First-principles data

According to DFT-r2SCAN, ErMo2Al4 (I4/mmm) (remark: 4f moments left out) has a net spin moment of 0.00 μ_B/atom.
At the r2SCAN+rVV10 level, Ag₂HgGeSe₄ (Pmn2₁, orthorhombic) shows a net spin moment of 0.00 μ_B/atom.
According to DFT-r2SCAN, ScZrPb (P4/nmm, tetragonal) has a net spin moment of 0.00 μ_B/atom.
At the r2SCAN+rVV10 level, BaHgSnS₄ (Ama2, orthorhombic) shows a net spin moment of 0.00 μ_B/atom.
At the r2SCAN+U level, zinc-blende CoO shows a net spin moment of 0.00 μ_B/atom.
According to DFT-r2SCAN, Dy₆C₃S₂ (C2/m, monoclinic) (remark: 4f moments left out; the magnetic order is undecided) has a net spin moment of 0.08 μ_B/atom.
At the r2SCAN+rVV10 level, CdAu2SnSe3S (Cm) shows a net spin moment of 0.00 μ_B/atom.
According to DFT-r2SCAN, Gd₂HgO₄ (P3̄m1, trigonal) has a net spin moment of 0.00 μ_B/atom.
At the DFT-PBEsol level, Au₂Ga (Cmc2₁, orthorhombic) shows a net spin moment of 0.00 μ_B/atom.
According to r2SCAN+rVV10, ordered Sn₀.₂₅Ge₀.₇₅ (P4̄m2, tetragonal) has a net spin moment of 0.00 μ_B/atom.
At the DFT-r2SCAN level, LiTi₄N₅ (C2/m, monoclinic) shows a net spin moment of 0.00 μ_B/atom.
According to DFT-r2SCAN, L12 ScPt₃ (Pm3̄m, cubic) has a net spin moment of 0.00 μ_B/atom.
According to r2SCAN+rVV10, Ag₂HgGeSeS₃ (Pc, monoclinic) has a net spin moment of 0.00 μ_B/atom.
At the DFT-r2SCAN level, PrMgIn (P6̄2m, hexagonal) (remark: 4f moments left out) shows a net spin moment of 0.00 μ_B/atom.
At the r2SCANh level, CaMg₇Zn₈Si₁₆As₃₂ (I4̄, tetragonal) shows a net spin moment of 0.00 μ_B/atom.
According to r2SCAN+rVV10, AgAl2AsSe2 (I-4m2) has a net spin moment of 0.00 μ_B/atom.